Computed values

- 4H-silicon carbide, Mg$_{Si}$–C$_{Si}$ center, 4H polytype, charge +1, spin 3/2, on the hexagonal site of Si and the quasi-cubic site of Si, about Cs symmetry, nucleus: C with 3 Si at 1.85 to 1.86 Å and 1 Mg at 2.13 Å, 3.15 Å from the atom with the most spin, mean of 2 alike: HSE isotropic ¹³C hyperfine coupling constant 14.1 MHz, dipolar ¹³C hyperfine coupling constant T (A∥ = a$_{iso}$ + 2T) 13.7 MHz, spin-up minus spin-down electron count in the atom's Voronoi cell 0.439 electrons, s-projected spin magnetization within the atom's PAW sphere 0.014 electrons, site-projected net spin of p character (PAW sphere) 0.239 electrons
- C in Fd-3m, Na on C's site, charge -1, spin 1, about C2v symmetry, nucleus: C with 4 C at 1.54 to 1.56 Å, 2.56 Å from the atom with the most spin, mean of 2 alike: r2SCAN on HSE06 geometries (remark: in a test radical the isotropic part was over 25% off the all-electron value) isotropic ¹³C hyperfine coupling constant 7.04 MHz, dipolar ¹³C hyperfine coupling constant T (A∥ = a$_{iso}$ + 2T) -0.65 MHz